CoIn3 (P42/mnm), +1.6% biaxial strain in the (100) plane, other dimensions held
functional: r2SCAN
density of states within about 0.4 eV of the Fermi energy: 0.444 states/eV per atom
ΔE vs. the undeformed cell: 5.793 meV per atom
average in-plane stress (tensile positive): 2.759 GPa

trigonal WMo$_2$TiSe$_8$ (P3m1, #156), under uniaxial strain of +2.4% in the [11$\bar{2}$0] direction
functional: optB86b-vdW
density of states within about 0.4 eV of the Fermi energy: 0.181 states/eV per atom

rhombohedral SrCa$_2$Pd$_9$ (R$\bar{3}$m, #166)
functional: WC
remark: doubtful: the average over energy may be far from the value at the Fermi level itself, and can even change the other way
density of states within about 0.4 eV of the Fermi energy: 0.635 states/eV per atom

tetragonal MgScRhPt (P4$_2$/mmc, #131)
functional: PBEsol
density of states within about 0.4 eV of the Fermi energy: 0.293 states/eV per atom

monoclinic CrPt$_5$ (Pm, #6)
functional: r2SCAN
density of states within about 0.4 eV of the Fermi energy: 1.136 states/eV per atom
maximum local spin moment: 3.127 μB

Cu3SbTe4 (Pmm2), Aem2 order
functional: r2SCAN
density of states within about 0.4 eV of the Fermi energy: 0.445 states/eV per atom

Co2Ni9As (P4/mmm), -1.6% biaxial strain in the (001) plane
functional: v2-sregTM
density of states within about 0.4 eV of the Fermi energy: 1.044 states/eV per atom
spin polarisation near the Fermi level: -60.36 %
maximum local spin moment: 1.868 μB

orthorhombic Hf$_4$Fe$_4$Cu$_2$Rh$_2$AlIn$_3$ (Fmm2, #42), biaxially strained by +0.5% in the (001) plane
functional: HSE12s
density of states within about 0.4 eV of the Fermi energy: 0.255 states/eV per atom
spin polarisation near the Fermi level: 10.81 %
maximum local spin moment: 2.909 μB

tetragonal Fe$_3$MnNi$_{12}$ (P4/mmm, #123)
functional: HSE06
density of states within about 0.4 eV of the Fermi energy: 0.146 states/eV per atom
spin polarisation near the Fermi level: 21.01 %
maximum local spin moment: 3.969 μB

hexagonal chromium titanium aluminium carbide (P6$_3$/mmc, #194)
functional: PBEsol+SOC
density of states within about 0.4 eV of the Fermi energy: 0.674 states/eV per atom
maximum local spin moment: 0.739 μB
largest single-atom μ$_{orb}$ (magnitude): 0.007 μB

monoclinic Ni$_6$TeSe$_7$ (Cm, #8), using the Pd$_6$TeSe$_7$ cell parameters
functional: r2SCAN+rVV10
density of states within about 0.4 eV of the Fermi energy: 0.571 states/eV per atom

trigonal Ni$_5$Co$_2$SiGe$_3$ (P3m1, #156)
functional: LDA
density of states within about 0.4 eV of the Fermi energy: 0.657 states/eV per atom

orthorhombic HfZrV$_6$Ge$_4$ (Amm2, #38), biaxially strained by -2.4% in the (001) plane
functional: HSE06
remark: doubtful: the average over energy may be far from the value at the Fermi level itself, and can even change the other way
density of states within about 0.4 eV of the Fermi energy: 0.304 states/eV per atom

monoclinic Ti$_4$CoO$_8$ (C2/m, #12)
functional: PBEsol
density of states within about 0.4 eV of the Fermi energy: 0.572 states/eV per atom
spin polarisation near the Fermi level: -52.33 %
maximum local spin moment: 1.811 μB

NpSi3 (P4/mmm)
functional: PBEsol+SOC
density of states within about 0.4 eV of the Fermi energy: 0.987 states/eV per atom
maximum local spin moment: 1.276 μB
largest single-atom μ$_{orb}$ (magnitude): 1.068 μB

monoclinic PdSnTeSe$_3$ (P2$_1$, #4), under uniaxial strain of +1% in the [010] direction
functional: PBEsol
density of states within about 0.4 eV of the Fermi energy: 0.333 states/eV per atom
ΔE vs. the undeformed cell: 0.390 meV per atom
applied uniaxial stress (σ > 0 for tension): 0.241 GPa

orthorhombic ZrSnTe$_{10}$ (Amm2, #38), at p = 4 GPa
functional: LDA
density of states within about 0.4 eV of the Fermi energy: 0.402 states/eV per atom

orthorhombic Ti$_2$ZrTaW$_4$Si$_4$ (Amm2, #38)
functional: optB86b-vdW
density of states within about 0.4 eV of the Fermi energy: 0.717 states/eV per atom

orthorhombic WCoGe (Pnma, #62), using the TiCoGe cell parameters
functional: r2SCAN
density of states within about 0.4 eV of the Fermi energy: 0.684 states/eV per atom

orthorhombic Sc$_7$Ni$_2$Te$_2$ (Imm2, #44)
functional: r2SCAN
density of states within about 0.4 eV of the Fermi energy: 0.837 states/eV per atom

orthorhombic Ti$_5$CrMn$_6$ (Immm, #71), at p = 10 GPa
functional: r2SCAN+rVV10
density of states within about 0.4 eV of the Fermi energy: 0.877 states/eV per atom

Ni2P (I4/mcm)
functional: HSE12s
density of states within about 0.4 eV of the Fermi energy: 0.384 states/eV per atom

orthorhombic WCu$_3$ (Pmmn, #59), using the TiCu$_3$ cell parameters
functional: r2SCAN
density of states within about 0.4 eV of the Fermi energy: 0.714 states/eV per atom

orthorhombic Pt$_2$Ag$_5$Au$_5$ (Pmmm, #47), uniaxial ε_[010] = +2%, ε$_⊥$ = 0
functional: vdW-DF-C09
density of states within about 0.4 eV of the Fermi energy: 0.379 states/eV per atom

orthorhombic InSnBi (Pnma, #62), +1.5% (010) biaxial strain, out-of-plane dimension fixed
functional: AM05
density of states within about 0.4 eV of the Fermi energy: 0.546 states/eV per atom

monoclinic Y$_3$Sc$_2$SiTe$_5$ (C2/m, #12), +1.6% (010) biaxial strain, out-of-plane dimension fixed
functional: HSEsol+SOC
density of states within about 0.4 eV of the Fermi energy: 0.271 states/eV per atom

Sr3Sc2O7 (I4/mmm), +0.75% biaxial strain in the (001) plane
functional: r2SCAN
density of states within about 0.4 eV of the Fermi energy: 0.919 states/eV per atom
ΔE vs. the undeformed cell: 1.100 meV per atom
average in-plane stress (tensile positive): 1.760 GPa

tetragonal SrMgZnSi$_2$ (I$\bar{4}$m2, #119)
functional: SCAN+rVV10
density of states within about 0.4 eV of the Fermi energy: 0.234 states/eV per atom

orthorhombic Ta$_6$W$_5$Ru (Immm, #71)
functional: PBEsol
density of states within about 0.4 eV of the Fermi energy: 0.538 states/eV per atom

monoclinic V$_{10}$Fe (C2/m, #12)
functional: PBEsol
density of states within about 0.4 eV of the Fermi energy: 1.290 states/eV per atom

V4AgAuS8 (Cm), at 4.5 GPa
functional: rSCAN
density of states within about 0.4 eV of the Fermi energy: 0.555 states/eV per atom

monoclinic BaTa$_3$O$_8$ (C2/m, #12)
functional: PBEsol
density of states within about 0.4 eV of the Fermi energy: 0.380 states/eV per atom